Relaxed structures from a DFT study of a Ga vacancy near the interface of pseudomorphic Al0.5Ga0.5N on GaN(0001)

They can include metastable forms and reference structures, such as a clean host or a free molecule. Learned potentials proposed many of the starting structures, and made any amorphous part.

A periodic cell (Al40Ga119N160, charge -3), relaxed in r2SCAN:
319
Lattice="12.7344 0 0 0 11.0283 0 0 0 25.6158" pbc="T T T"
N 0.001 1.839 0.72
N 3.181 1.836 0.669
N 6.369 1.838 0.715
N 9.549 1.837 0.674
N 1.589 4.594 0.669
N 4.777 4.596 0.712
N 7.957 4.594 0.669
N 11.144 4.597 0.719
N 3.185 7.354 0.714
N 6.365 7.352 0.669
N 9.553 7.354 0.719
N 12.731 7.353 0.673
N 1.593 10.11 0.719
N 4.773 10.107 0.668
N 7.961 10.11 0.719
N 11.14 10.109 0.678
Ga 4.769 0.914 1.344
Ga 3.179 3.673 1.345
Ga 9.544 3.673 1.347
Ga 1.586 6.43 1.343
Ga 7.952 6.43 1.343
Ga 6.36 9.187 1.346
Ga 12.729 9.187 1.349
Ga 1.598 0.923 1.359
Ga 7.963 0.923 1.359
Ga 11.136 0.918 1.351
Ga 0.006 3.68 1.359
Ga 6.371 3.679 1.357
Ga 4.781 6.435 1.356
Ga 11.148 6.436 1.36
Ga 3.19 9.193 1.358
Ga 9.555 9.194 1.361
N 1.591 0.92 3.299
N 4.773 0.913 3.283
N 7.962 0.92 3.299
N 11.14 0.92 3.299
N 0 3.677 3.298
N 3.181 3.674 3.283
N 6.368 3.676 3.291
N 9.549 3.675 3.291
N 1.587 6.433 3.283
N 4.777 6.434 3.29
N 7.958 6.433 3.283
N 11.144 6.434 3.302
N 3.185 9.192 3.296
N 6.364 9.19 3.289
N 9.552 9.192 3.304
N 12.732 9.19 3.296
Ga 3.184 7.349 3.95
Ga 0.003 1.84 3.955
Ga 3.188 1.84 3.954
Ga 6.362 1.839 3.951
Ga 9.547 1.841 3.958
Ga 1.597 4.596 3.953
Ga 4.774 4.594 3.962
Ga 7.955 4.596 3.953
Ga 11.141 4.593 3.954
Ga 6.366 7.35 3.953
Ga 9.546 7.349 3.95
Ga 0.004 7.35 3.953
Ga 1.595 10.11 3.954
Ga 4.776 10.109 3.958
Ga 7.953 10.11 3.954
Ga 11.143 10.111 3.955
N 0.003 1.842 5.899
N 3.189 1.829 5.878
N 6.36 1.828 5.877
N 9.547 1.842 5.901
N 1.589 4.603 5.877
N 4.774 4.594 5.88
N 7.961 4.602 5.878
N 11.142 4.594 5.895
N 3.174 7.35 5.875
N 6.375 7.35 5.877
N 9.553 7.355 5.894
N 12.731 7.355 5.896
N 1.591 10.11 5.896
N 4.775 10.098 5.898
N 7.957 10.11 5.896
N 11.142 10.115 5.9
Ga 4.775 0.919 6.546
Ga 11.142 0.93 6.547
Ga 1.601 6.428 6.543
Ga 7.949 6.428 6.543
Ga 11.141 6.431 6.543
Ga 0.004 9.192 6.544
Ga 9.545 9.192 6.544
Ga 1.607 0.928 6.558
Ga 7.942 0.927 6.557
Ga 0.015 3.687 6.557
Ga 3.2 3.682 6.601
Ga 6.348 3.682 6.601
Ga 9.534 3.687 6.557
Ga 4.774 6.414 6.601
Ga 3.185 9.172 6.557
Ga 6.364 9.172 6.557
N 3.044 3.59 8.44
N 6.506 3.589 8.442
N 4.774 6.596 8.442
N 1.571 0.893 8.501
N 4.774 0.903 8.49
N 7.977 0.892 8.501
N 11.142 0.923 8.496
N 9.574 3.69 8.499
N 12.709 3.691 8.501
N 1.582 6.438 8.489
N 7.966 6.438 8.489
N 11.141 6.438 8.496
N 3.156 9.209 8.502
N 6.392 9.209 8.499
N 9.56 9.182 8.496
N 12.723 9.183 8.494
Ga 0.011 1.854 9.114
Ga 3.197 1.88 9.108
Ga 6.353 1.878 9.111
Ga 9.538 1.855 9.112
Ga 1.645 4.582 9.11
Ga 7.907 4.581 9.11
Ga 11.14 4.597 9.128
Ga 0.008 7.344 9.122
Ga 3.217 7.32 9.112
Ga 6.331 7.321 9.11
Ga 9.54 7.343 9.124
Ga 1.583 10.109 9.127
Ga 4.775 10.1 9.111
Ga 7.963 10.108 9.127
Ga 11.142 10.114 9.12
N 3.179 1.825 11.085
N 6.368 1.823 11.09
N 9.553 1.841 11.083
N 12.729 1.839 11.089
N 1.581 4.598 11.085
N 7.969 4.598 11.086
N 11.138 4.596 11.098
N 9.549 7.35 11.093
N 3.171 7.359 11.091
N 6.375 7.361 11.086
N 12.733 7.352 11.087
N 1.579 10.106 11.097
N 4.776 10.107 11.084
N 7.963 10.106 11.097
N 11.143 10.111 11.085
N 4.769 4.592 11.398
Ga 1.597 0.923 11.698
Ga 4.772 0.924 11.704
Ga 7.954 0.923 11.698
Ga 11.139 0.923 11.708
Ga 0.006 3.683 11.699
Ga 3.197 3.682 11.679
Ga 6.346 3.685 11.669
Ga 9.54 3.681 11.71
Ga 1.601 6.425 11.709
Ga 4.774 6.411 11.669
Ga 7.943 6.425 11.708
Ga 11.142 6.433 11.705
Ga 3.184 9.185 11.697
Ga 6.363 9.183 11.707
Ga 9.55 9.188 11.705
Ga 12.732 9.185 11.715
N 1.614 0.931 13.67
N 4.742 0.9 13.695
N 7.998 0.931 13.669
N 11.111 0.899 13.692
N 3.111 3.635 13.722
N 0.023 3.694 13.671
N 6.438 3.67 13.695
N 9.527 3.657 13.696
N 1.557 6.415 13.698
N 7.928 6.416 13.698
N 4.805 6.498 13.696
N 11.173 6.452 13.673
N 3.209 9.217 13.67
N 6.34 9.181 13.695
N 9.585 9.206 13.672
N 12.698 9.169 13.696
Ga 4.774 4.595 14.143
Ga 0.001 1.841 14.265
Al 3.178 1.839 14.259
Ga 6.371 1.839 14.266
Al 9.55 1.839 14.256
Al 1.591 4.59 14.261
Al 7.96 4.59 14.261
Ga 11.143 4.594 14.268
Al 0.002 7.349 14.259
Ga 9.548 7.349 14.268
Ga 3.187 7.357 14.267
Al 6.364 7.359 14.26
Ga 1.591 10.11 14.266
Al 4.775 10.112 14.254
Ga 7.96 10.111 14.266
Al 11.142 10.109 14.259
N 3.149 1.809 16.17
N 6.397 1.846 16.246
N 9.518 1.819 16.165
N 0.028 1.856 16.241
N 1.55 4.58 16.171
N 4.805 4.612 16.202
N 7.935 4.581 16.172
N 11.172 4.613 16.243
N 6.343 7.338 16.171
N 12.698 7.335 16.166
N 3.205 7.374 16.247
N 9.584 7.372 16.242
N 1.618 10.126 16.242
N 4.742 10.087 16.165
N 7.992 10.127 16.242
N 11.109 10.092 16.165
Al 1.595 0.921 16.791
Ga 4.768 0.912 16.791
Al 7.962 0.921 16.791
Ga 11.135 0.916 16.794
Al 0.004 3.68 16.793
Ga 3.188 3.678 16.763
Al 6.361 3.683 16.762
Ga 9.543 3.673 16.795
Ga 1.584 6.429 16.793
Al 4.779 6.425 16.762
Ga 7.953 6.43 16.794
Al 11.146 6.436 16.792
Al 3.186 9.192 16.791
Ga 6.36 9.186 16.793
Al 9.555 9.193 16.791
Ga 12.726 9.186 16.794
N 1.624 0.939 18.694
N 7.996 0.939 18.694
N 0.033 3.695 18.695
N 6.402 3.697 18.678
N 4.81 6.453 18.678
N 11.177 6.454 18.694
N 3.218 9.213 18.694
N 9.586 9.211 18.694
N 4.743 0.899 18.764
N 11.11 0.9 18.764
N 3.151 3.658 18.75
N 9.52 3.656 18.765
N 1.557 6.415 18.765
N 7.929 6.416 18.765
N 6.335 9.174 18.764
N 12.701 9.171 18.764
Ga 0.006 1.842 19.325
Al 3.179 1.839 19.316
Ga 6.373 1.846 19.315
Al 9.546 1.835 19.325
Al 1.59 4.591 19.317
Ga 4.782 4.599 19.309
Al 7.952 4.591 19.317
Ga 11.149 4.599 19.325
Al 6.36 7.348 19.316
Al 12.73 7.35 19.325
Ga 3.193 7.354 19.315
Ga 9.557 7.356 19.325
Ga 1.599 10.114 19.324
Al 4.771 10.108 19.323
Ga 7.965 10.114 19.324
Al 11.138 10.107 19.325
N 3.147 1.818 21.214
N 9.515 1.817 21.22
N 1.556 4.574 21.215
N 7.923 4.574 21.215
N 6.33 7.331 21.214
N 12.697 7.332 21.22
N 4.739 10.088 21.218
N 11.106 10.089 21.22
N 0.03 1.856 21.29
N 6.399 1.857 21.285
N 4.807 4.613 21.281
N 11.173 4.614 21.291
N 3.215 7.37 21.285
N 9.582 7.371 21.291
N 1.622 10.127 21.29
N 7.991 10.127 21.29
Al 1.596 0.922 21.858
Ga 4.766 0.915 21.853
Al 7.962 0.922 21.858
Ga 11.133 0.914 21.86
Al 0.005 3.679 21.858
Ga 3.175 3.672 21.852
Al 6.37 3.679 21.854
Ga 9.54 3.671 21.857
Ga 1.584 6.427 21.854
Al 4.779 6.435 21.853
Ga 7.948 6.427 21.854
Al 11.146 6.436 21.86
Al 3.188 9.192 21.857
Ga 6.358 9.184 21.855
Al 9.555 9.193 21.861
Ga 12.725 9.185 21.86
N 6.403 3.697 23.747
N 4.811 6.454 23.747
N 3.219 9.211 23.749
N 1.627 0.94 23.751
N 4.74 0.899 23.811
N 7.995 0.94 23.751
N 11.108 0.899 23.817
N 0.036 3.697 23.751
N 3.148 3.656 23.81
N 9.516 3.656 23.814
N 1.556 6.413 23.812
N 7.924 6.413 23.812
N 11.178 6.454 23.752
N 6.333 9.17 23.812
N 9.587 9.212 23.753
N 12.699 9.171 23.816
Ga 0.005 1.841 24.392
Al 3.18 1.837 24.396
Ga 6.372 1.842 24.389
Al 9.547 1.836 24.399
Al 1.589 4.593 24.396
Ga 4.78 4.598 24.387
Al 7.955 4.593 24.396
Ga 11.148 4.598 24.392
Ga 3.189 7.355 24.389
Al 6.363 7.35 24.395
Ga 9.556 7.356 24.392
Al 12.731 7.351 24.398
Ga 1.597 10.113 24.392
Al 4.772 10.107 24.395
Ga 7.963 10.113 24.392
Al 11.139 10.108 24.402

A periodic cell (Al40Ga119N160, charge -2, net moment 1 μB), relaxed in r2SCAN:
319
Lattice="12.7344 0 0 0 11.0283 0 0 0 25.6158" pbc="T T T"
N 0.002 1.839 0.722
N 3.183 1.836 0.672
N 6.37 1.837 0.716
N 9.551 1.836 0.674
N 1.591 4.593 0.672
N 4.778 4.595 0.714
N 7.96 4.593 0.67
N 11.146 4.596 0.72
N 3.186 7.353 0.716
N 6.367 7.351 0.67
N 9.555 7.354 0.719
N 12.732 7.352 0.674
N 1.594 10.11 0.72
N 4.775 10.107 0.67
N 7.962 10.109 0.719
N 11.142 10.109 0.678
Ga 4.771 0.913 1.338
Ga 11.137 0.917 1.345
Ga 3.181 3.673 1.339
Ga 6.374 3.678 1.35
Ga 9.546 3.672 1.341
Ga 1.587 6.43 1.337
Ga 4.782 6.436 1.349
Ga 7.954 6.429 1.337
Ga 6.362 9.186 1.34
Ga 12.73 9.187 1.343
Ga 1.599 0.922 1.353
Ga 7.966 0.921 1.353
Ga 0.006 3.679 1.353
Ga 11.149 6.436 1.355
Ga 3.191 9.193 1.352
Ga 9.556 9.193 1.355
N 1.594 0.92 3.3
N 4.774 0.913 3.284
N 7.964 0.919 3.297
N 11.142 0.919 3.297
N 0.002 3.677 3.3
N 3.184 3.675 3.287
N 6.372 3.675 3.29
N 9.552 3.674 3.29
N 1.588 6.433 3.284
N 4.779 6.435 3.289
N 7.96 6.432 3.282
N 11.145 6.434 3.301
N -0.001 9.19 3.295
N 3.187 9.193 3.296
N 6.367 9.19 3.288
N 9.554 9.191 3.302
Ga 0.002 1.839 3.945
Ga 3.19 1.837 3.939
Ga 6.367 1.837 3.941
Ga 9.549 1.84 3.95
Ga 1.596 4.598 3.938
Ga 4.783 4.597 3.943
Ga 7.959 4.596 3.944
Ga 11.141 4.594 3.945
Ga 9.548 7.35 3.943
Ga 0.003 7.352 3.946
Ga 3.185 7.35 3.94
Ga 6.369 7.351 3.944
Ga 1.596 10.108 3.945
Ga 4.779 10.107 3.949
Ga 7.956 10.109 3.946
Ga 11.143 10.11 3.947
N 0.004 1.842 5.896
N 3.191 1.835 5.881
N 6.364 1.826 5.872
N 9.55 1.841 5.897
N 1.595 4.6 5.88
N 4.785 4.598 5.876
N 7.965 4.601 5.874
N 11.146 4.595 5.893
N 6.376 7.349 5.874
N -0.001 7.355 5.894
N 3.175 7.352 5.871
N 9.554 7.353 5.891
N 1.594 10.113 5.893
N 4.777 10.1 5.894
N 7.96 10.107 5.892
N 11.144 10.114 5.896
Ga 1.603 0.924 6.54
Ga 4.784 0.916 6.536
Ga 7.948 0.922 6.548
Ga 11.142 0.926 6.539
Ga 0.01 3.684 6.539
Ga 3.214 3.691 6.512
Ga 9.539 3.684 6.547
Ga 1.601 6.437 6.534
Ga 7.952 6.428 6.537
Ga 11.142 6.434 6.537
Ga 0.004 9.194 6.535
Ga 3.187 9.177 6.548
Ga 6.368 9.173 6.548
Ga 9.547 9.189 6.537
Ga 6.365 3.675 6.583
Ga 4.776 6.428 6.586
N 2.993 3.565 8.407
N 6.49 3.583 8.434
N 4.757 6.572 8.436
N 1.588 0.923 8.494
N 4.784 0.903 8.486
N 7.98 0.888 8.495
N 11.149 0.924 8.491
N 0.005 3.689 8.494
N 9.576 3.686 8.493
N 1.583 6.449 8.485
N 7.963 6.431 8.484
N 11.146 6.438 8.492
N 3.16 9.215 8.495
N 6.388 9.195 8.493
N 9.562 9.18 8.491
N 12.73 9.197 8.488
Ga 0.005 1.85 9.123
Ga 3.217 1.818 9.142
Ga 9.541 1.849 9.112
Ga 6.37 1.865 9.115
Ga 1.6 4.634 9.145
Ga 7.904 4.58 9.11
Ga 11.141 4.6 9.127
Ga 3.216 7.335 9.116
Ga 6.325 7.306 9.109
Ga 9.538 7.34 9.122
Ga 0.003 7.359 9.122
Ga 1.589 10.115 9.127
Ga 4.784 10.091 9.113
Ga 7.963 10.098 9.126
Ga 11.141 10.114 9.12
N 3.182 1.827 11.088
N 6.369 1.821 11.087
N 9.553 1.839 11.078
N 12.73 1.839 11.087
N 1.584 4.599 11.089
N 7.963 4.593 11.079
N 11.139 4.594 11.089
N 9.547 7.346 11.087
N 3.171 7.359 11.087
N 6.369 7.353 11.079
N 12.733 7.354 11.082
N 1.582 10.11 11.09
N 4.777 10.107 11.079
N 7.961 10.102 11.091
N 11.143 10.11 11.08
N 4.756 4.582 11.292
Ga 1.594 0.921 11.708
Ga 4.78 0.918 11.714
Ga 7.955 0.919 11.7
Ga 11.137 0.92 11.712
Ga 0.001 3.68 11.709
Ga 3.202 3.684 11.707
Ga 6.332 3.688 11.665
Ga 9.536 3.678 11.708
Ga 1.599 6.434 11.719
Ga 4.771 6.394 11.666
Ga 7.941 6.422 11.707
Ga 11.141 6.433 11.705
Ga 3.186 9.185 11.7
Ga 6.362 9.176 11.707
Ga 9.549 9.185 11.705
Ga 12.731 9.188 11.716
N 1.616 0.932 13.67
N 4.742 0.898 13.694
N 7.996 0.931 13.666
N 11.111 0.898 13.689
N 3.119 3.638 13.721
N 0.024 3.693 13.67
N 6.423 3.676 13.683
N 9.524 3.656 13.689
N 1.556 6.414 13.696
N 7.927 6.413 13.691
N 4.804 6.48 13.684
N 11.173 6.45 13.668
N 3.21 9.214 13.667
N 6.338 9.176 13.69
N 9.584 9.204 13.667
N 12.7 9.169 13.691
Ga 4.775 4.594 14.193
Ga 0 1.839 14.272
Al 3.179 1.837 14.266
Ga 6.371 1.841 14.268
Al 9.549 1.838 14.258
Al 1.59 4.59 14.267
Al 7.956 4.589 14.258
Ga 11.14 4.593 14.271
Al 0 7.349 14.262
Ga 9.546 7.348 14.269
Ga 3.19 7.353 14.269
Al 6.362 7.352 14.258
Ga 1.591 10.107 14.271
Al 4.775 10.109 14.258
Ga 7.959 10.108 14.268
Al 11.141 10.107 14.261
N 3.149 1.809 16.171
N 6.397 1.847 16.242
N 9.518 1.818 16.162
N 0.028 1.854 16.241
N 1.551 4.578 16.172
N 4.804 4.61 16.214
N 7.932 4.577 16.166
N 11.171 4.612 16.241
N 6.34 7.335 16.166
N 12.698 7.333 16.165
N 3.206 7.371 16.244
N 9.582 7.369 16.239
N 1.618 10.125 16.241
N 4.742 10.086 16.163
N 7.99 10.125 16.239
N 11.109 10.09 16.163
Al 1.595 0.919 16.796
Ga 4.768 0.911 16.796
Al 7.962 0.919 16.793
Ga 11.133 0.914 16.797
Al 0.002 3.678 16.797
Ga 3.183 3.674 16.777
Al 6.364 3.68 16.773
Ga 9.541 3.671 16.797
Ga 1.583 6.429 16.798
Al 4.778 6.427 16.773
Ga 7.951 6.428 16.795
Al 11.145 6.434 16.794
Al 3.186 9.19 16.794
Ga 6.36 9.183 16.795
Al 9.554 9.191 16.793
Ga 12.725 9.184 16.798
N 1.624 0.937 18.695
N 7.996 0.938 18.693
N 0.033 3.694 18.695
N 6.402 3.696 18.683
N 4.81 6.452 18.683
N 11.177 6.452 18.694
N 3.218 9.211 18.694
N 9.586 9.209 18.693
N 4.743 0.898 18.764
N 11.11 0.898 18.764
N 3.151 3.656 18.755
N 9.519 3.655 18.764
N 1.558 6.414 18.765
N 7.928 6.414 18.764
N 6.335 9.171 18.763
N 12.701 9.17 18.764
Ga 0.006 1.841 19.328
Al 3.179 1.836 19.321
Ga 6.374 1.844 19.32
Al 9.546 1.834 19.326
Al 1.589 4.59 19.322
Ga 4.782 4.598 19.315
Al 7.952 4.59 19.32
Ga 11.149 4.598 19.327
Al 6.361 7.347 19.32
Al 12.73 7.348 19.327
Ga 3.193 7.354 19.32
Ga 9.557 7.355 19.326
Ga 1.599 10.112 19.327
Al 4.771 10.106 19.326
Ga 7.966 10.112 19.325
Al 11.138 10.105 19.327
N 3.147 1.817 21.217
N 9.516 1.816 21.221
N 1.556 4.573 21.218
N 7.923 4.573 21.217
N 6.331 7.33 21.216
N 12.698 7.331 21.222
N 4.74 10.087 21.22
N 11.107 10.088 21.221
N 0.031 1.855 21.292
N 6.399 1.856 21.287
N 4.807 4.612 21.285
N 11.174 4.613 21.292
N 3.215 7.369 21.288
N 9.582 7.37 21.291
N 1.623 10.126 21.292
N 7.991 10.126 21.29
Al 1.597 0.921 21.859
Ga 4.767 0.914 21.855
Al 7.963 0.921 21.858
Ga 11.134 0.913 21.86
Al 0.005 3.678 21.86
Ga 3.176 3.67 21.855
Al 6.371 3.678 21.856
Ga 9.541 3.67 21.858
Ga 1.584 6.427 21.856
Al 4.78 6.434 21.855
Ga 7.949 6.427 21.855
Al 11.147 6.435 21.861
Al 3.188 9.191 21.858
Ga 6.358 9.183 21.856
Al 9.555 9.192 21.861
Ga 12.725 9.184 21.86
N 6.404 3.696 23.75
N 4.812 6.453 23.749
N 1.628 0.939 23.753
N 4.741 0.898 23.814
N 7.996 0.939 23.752
N 11.109 0.898 23.818
N 0.036 3.696 23.753
N 3.149 3.655 23.813
N 9.517 3.655 23.816
N 1.557 6.412 23.815
N 7.925 6.412 23.814
N 11.179 6.453 23.754
N 3.22 9.211 23.752
N 6.334 9.169 23.814
N 9.588 9.211 23.754
N 12.7 9.17 23.818
Ga 0.006 1.84 24.39
Al 3.182 1.836 24.395
Ga 6.373 1.84 24.387
Al 9.548 1.836 24.397
Al 1.59 4.592 24.395
Ga 4.781 4.597 24.385
Al 7.957 4.593 24.394
Ga 11.148 4.598 24.39
Al 6.365 7.35 24.393
Al 12.732 7.35 24.396
Ga 3.19 7.354 24.387
Ga 9.556 7.355 24.389
Ga 1.598 10.112 24.39
Al 4.773 10.107 24.393
Ga 7.965 10.112 24.389
Al 11.14 10.107 24.399

A periodic cell (Al40Ga119N160, charge -2, net moment 1 μB), relaxed in r2SCAN:
319
Lattice="12.7344 0 0 0 11.0283 0 0 0 25.6158" pbc="T T T"
N 0 1.839 0.722
N 3.18 1.836 0.672
N 6.368 1.839 0.719
N 9.549 1.838 0.677
N 1.588 4.594 0.672
N 4.776 4.596 0.716
N 7.957 4.594 0.674
N 11.143 4.597 0.722
N 3.184 7.354 0.717
N 6.365 7.352 0.672
N 9.553 7.355 0.721
N 12.73 7.353 0.675
N 1.592 10.11 0.721
N 4.772 10.108 0.671
N 7.96 10.111 0.722
N 11.14 10.11 0.679
Ga 4.768 0.914 1.339
Ga 11.136 0.918 1.346
Ga 3.177 3.673 1.339
Ga 9.544 3.674 1.343
Ga 1.585 6.431 1.339
Ga 7.952 6.431 1.339
Ga 6.359 9.188 1.341
Ga 12.729 9.188 1.345
Ga 1.596 0.922 1.355
Ga 7.963 0.923 1.355
Ga 0.005 3.68 1.355
Ga 6.37 3.68 1.352
Ga 4.779 6.437 1.351
Ga 11.147 6.437 1.356
Ga 3.188 9.194 1.353
Ga 9.555 9.194 1.357
N 1.59 0.919 3.298
N 4.772 0.914 3.286
N 7.96 0.921 3.301
N 11.139 0.92 3.299
N 3.178 3.674 3.284
N 6.366 3.678 3.296
N 9.548 3.676 3.293
N 12.733 3.677 3.299
N 1.586 6.434 3.284
N 4.776 6.436 3.291
N 7.958 6.434 3.286
N 11.143 6.435 3.303
N 3.184 9.193 3.297
N 6.364 9.191 3.29
N 9.551 9.193 3.304
N 12.731 9.19 3.296
Ga 0.001 1.84 3.948
Ga 3.184 1.839 3.945
Ga 6.36 1.837 3.937
Ga 9.548 1.841 3.95
Ga 1.593 4.597 3.945
Ga 4.767 4.598 3.944
Ga 7.956 4.599 3.94
Ga 11.142 4.595 3.946
Ga 0.003 7.352 3.948
Ga 3.181 7.351 3.942
Ga 6.365 7.352 3.944
Ga 9.547 7.352 3.944
Ga 1.593 10.11 3.948
Ga 7.953 10.109 3.946
Ga 11.143 10.111 3.949
Ga 4.774 10.108 3.95
N 0 1.841 5.896
N 3.185 1.828 5.875
N 6.359 1.835 5.88
N 9.546 1.843 5.899
N 1.586 4.602 5.875
N 4.766 4.598 5.877
N 7.957 4.601 5.881
N 11.139 4.596 5.895
N 3.174 7.35 5.874
N 6.376 7.354 5.875
N 9.551 7.356 5.894
N 12.731 7.354 5.894
N 1.59 10.108 5.893
N 4.774 10.101 5.896
N 7.956 10.113 5.894
N 11.142 10.114 5.898
Ga 1.601 0.923 6.55
Ga 4.766 0.917 6.538
Ga 7.946 0.926 6.541
Ga 11.143 0.927 6.54
Ga 0.011 3.684 6.549
Ga 6.338 3.69 6.515
Ga 9.541 3.686 6.541
Ga 1.599 6.428 6.538
Ga 7.95 6.437 6.536
Ga 11.142 6.434 6.538
Ga 0.002 9.191 6.539
Ga 3.182 9.174 6.55
Ga 6.363 9.178 6.549
Ga 9.546 9.195 6.537
Ga 3.185 3.676 6.584
Ga 4.773 6.428 6.584
N 3.059 3.586 8.433
N 6.554 3.567 8.41
N 4.792 6.575 8.436
N 1.567 0.888 8.496
N 4.764 0.904 8.487
N 7.958 0.925 8.495
N 11.135 0.925 8.492
N 9.547 3.689 8.493
N 12.709 3.686 8.497
N 1.587 6.433 8.485
N 7.966 6.449 8.487
N 11.138 6.439 8.493
N 3.161 9.195 8.497
N 6.388 9.216 8.494
N 9.553 9.198 8.492
N 12.722 9.181 8.49
Ga 0.007 1.849 9.117
Ga 6.33 1.822 9.145
Ga 3.179 1.869 9.114
Ga 9.543 1.852 9.122
Ga 1.649 4.582 9.113
Ga 7.951 4.631 9.144
Ga 11.141 4.601 9.128
Ga 0.012 7.342 9.122
Ga 3.223 7.306 9.114
Ga 6.335 7.337 9.116
Ga 9.547 7.359 9.126
Ga 1.584 10.1 9.128
Ga 4.767 10.093 9.114
Ga 7.957 10.116 9.129
Ga 11.145 10.114 9.122
N 3.178 1.825 11.082
N 6.365 1.827 11.094
N 9.552 1.842 11.082
N 12.728 1.837 11.085
N 1.588 4.595 11.081
N 7.967 4.6 11.09
N 11.137 4.595 11.091
N 0.001 7.35 11.083
N 3.178 7.352 11.087
N 6.376 7.362 11.084
N 9.549 7.352 11.089
N 1.582 10.103 11.093
N 4.776 10.108 11.081
N 7.961 10.111 11.092
N 11.144 10.111 11.082
N 4.782 4.584 11.293
Ga 1.596 0.92 11.701
Ga 4.763 0.92 11.715
Ga 7.956 0.923 11.709
Ga 11.141 0.922 11.714
Ga 0.011 3.681 11.7
Ga 3.212 3.686 11.68
Ga 6.341 3.689 11.698
Ga 9.545 3.679 11.72
Ga 1.603 6.423 11.71
Ga 4.779 6.395 11.669
Ga 7.945 6.434 11.719
Ga 11.145 6.434 11.707
Ga 3.185 9.179 11.699
Ga 6.361 9.184 11.712
Ga 9.551 9.191 11.708
Ga 12.733 9.184 11.717
N 1.617 0.932 13.668
N 4.743 0.899 13.695
N 7.996 0.933 13.67
N 11.11 0.9 13.69
N 3.126 3.641 13.712
N 0.026 3.694 13.667
N 6.43 3.675 13.697
N 9.526 3.658 13.695
N 1.559 6.414 13.693
N 7.93 6.415 13.697
N 4.808 6.481 13.686
N 11.174 6.451 13.669
N 3.212 9.213 13.667
N 6.34 9.179 13.693
N 9.584 9.207 13.669
N 12.7 9.169 13.693
Ga 4.775 4.595 14.195
Ga 0.003 1.84 14.27
Al 3.179 1.841 14.261
Ga 6.37 1.838 14.276
Al 9.551 1.839 14.263
Al 1.595 4.59 14.26
Al 7.962 4.591 14.269
Ga 11.146 4.594 14.273
Al 0.004 7.349 14.261
Ga 3.19 7.352 14.268
Al 6.363 7.355 14.263
Ga 9.551 7.351 14.274
Ga 1.593 10.109 14.27
Al 4.774 10.11 14.259
Ga 7.96 10.11 14.273
Al 11.143 10.109 14.262
N 3.15 1.811 16.169
N 6.398 1.847 16.248
N 9.518 1.819 16.166
N 0.029 1.855 16.24
N 1.553 4.578 16.168
N 4.806 4.612 16.216
N 7.934 4.58 16.173
N 11.173 4.613 16.242
N 6.342 7.337 16.17
N 12.7 7.334 16.165
N 3.208 7.372 16.244
N 9.584 7.371 16.242
N 1.619 10.125 16.24
N 4.742 10.087 16.165
N 7.991 10.126 16.242
N 11.11 10.091 16.165
Al 1.596 0.92 16.794
Ga 4.767 0.912 16.798
Al 7.963 0.921 16.797
Ga 11.136 0.915 16.799
Al 0.005 3.679 16.796
Ga 3.184 3.675 16.777
Al 6.365 3.681 16.777
Ga 9.544 3.672 16.801
Ga 1.585 6.428 16.796
Al 4.779 6.428 16.775
Ga 7.953 6.431 16.8
Al 11.147 6.436 16.796
Al 3.187 9.191 16.794
Ga 6.36 9.185 16.798
Al 9.555 9.193 16.796
Ga 12.727 9.185 16.798
N 1.625 0.939 18.695
N 7.996 0.939 18.697
N 0.034 3.695 18.695
N 6.402 3.697 18.686
N 4.811 6.453 18.684
N 11.178 6.453 18.695
N 3.218 9.212 18.694
N 9.586 9.211 18.695
N 4.743 0.899 18.766
N 11.11 0.9 18.765
N 3.151 3.657 18.756
N 9.52 3.656 18.767
N 1.558 6.415 18.765
N 7.928 6.416 18.767
N 6.335 9.173 18.766
N 12.701 9.171 18.765
Ga 0.007 1.842 19.328
Al 3.179 1.838 19.322
Ga 6.374 1.845 19.322
Al 9.547 1.835 19.329
Al 1.59 4.592 19.322
Ga 4.782 4.599 19.317
Al 7.953 4.592 19.323
Ga 11.15 4.599 19.329
Al 6.361 7.349 19.323
Al 12.731 7.349 19.328
Ga 3.193 7.355 19.321
Ga 9.558 7.356 19.329
Ga 1.599 10.113 19.327
Al 4.771 10.107 19.327
Ga 7.966 10.113 19.328
Al 11.138 10.107 19.328
N 3.147 1.818 21.218
N 9.515 1.817 21.223
N 1.556 4.574 21.218
N 7.923 4.574 21.219
N 6.331 7.331 21.219
N 12.698 7.332 21.222
N 4.739 10.088 21.221
N 11.107 10.089 21.223
N 0.03 1.856 21.293
N 6.399 1.857 21.289
N 4.806 4.613 21.286
N 11.174 4.614 21.293
N 3.215 7.37 21.288
N 9.582 7.371 21.294
N 1.622 10.127 21.292
N 7.99 10.127 21.293
Al 1.596 0.922 21.86
Ga 4.766 0.915 21.857
Al 7.962 0.922 21.861
Ga 11.133 0.914 21.862
Al 0.004 3.679 21.86
Ga 3.175 3.671 21.856
Al 6.37 3.679 21.858
Ga 9.541 3.671 21.86
Ga 1.583 6.428 21.857
Al 4.779 6.435 21.857
Ga 7.949 6.428 21.858
Al 11.147 6.436 21.862
Al 3.187 9.192 21.859
Ga 6.358 9.184 21.858
Al 9.555 9.193 21.863
Ga 12.725 9.185 21.861
N 1.627 0.94 23.754
N 4.74 0.9 23.815
N 7.995 0.94 23.755
N 11.107 0.899 23.819
N 0.035 3.697 23.754
N 3.148 3.656 23.814
N 6.403 3.697 23.752
N 9.516 3.656 23.818
N 1.556 6.414 23.815
N 7.924 6.413 23.816
N 4.811 6.455 23.751
N 11.178 6.455 23.755
N 3.219 9.212 23.752
N 6.332 9.171 23.816
N 9.587 9.212 23.756
N 12.698 9.171 23.819
Ga 0.005 1.841 24.391
Al 3.18 1.837 24.395
Ga 6.371 1.842 24.389
Al 9.547 1.837 24.399
Al 1.588 4.594 24.395
Ga 4.78 4.598 24.387
Al 7.955 4.594 24.396
Ga 11.147 4.598 24.391
Ga 3.188 7.356 24.388
Al 6.363 7.351 24.395
Ga 9.556 7.356 24.391
Al 12.731 7.351 24.398
Ga 1.597 10.113 24.39
Al 4.771 10.108 24.395
Ga 7.963 10.113 24.391
Al 11.139 10.108 24.401
